Calculated properties

Ca2VO4(010) surface [No. 55] (13.7-Å-thick slab) was studied in HSEsol, where its largest single-site spin moment (m_max) equals 0.850 μB.

The (010) surface of Ni3Sb2As2 [P21/c] (12.7 Å film) was studied in BLYP (remark: doubtful: it includes the strain energy of another functional's geometry), where its γ_surf equals 0.4 J/m2.